Calculated properties

CaPb₄O₅ [I4/m] was studied in HSE, where its calculated lowest direct bandgap equals 1.396 eV.